Simulation summary

Formula; Symmetry; Theory; Formation energy per atom [eV per atom]
CaZn₇Fe₂O₁₀; Cm; r²SCAN; -1.7
Ho₃Pd₄Si₄; Immm; PBE; -0.9
TiBeAs; P4/nmm; r²SCAN; -0.4
Na₅Al₂OsO₈; C2/m; r²SCAN; -2.1
BaSrNb₂O₆; Fm-3m; r²SCAN; -3.1
Gd₂MnC₂Br; Amm2; r2SCAN+rVV10; -0.7
Ba₂CrNpO₆; P4/mbm; r²SCAN; -3.1
LiAuS; Fddd; r2SCAN+rVV10; -0.8